Computed values

Q: What does DD-r²SCANH+SOC give for Mg2CdHgS2Se2 (space group Pmm2)?
A: The computed smallest direct gap is 2.523 eV.

Task: estimate the PBEsol result for PbHfSe₃ (space group P-1) (remark: doubtful: two programs disagree under PBEsol).
Answer: volume 27 Å³ per atom

Q: What does r2SCAN give for K2NiF4-type dibarium stannate (remark: without LO-TO splitting)?
A: The top optical phonon is 613 cm⁻¹.

Q: What does PET-OMat-S (machine-learned potential) give for Ta3W6NbMo2 (space group Immm)?
A: The bulk modulus is 251 GPa.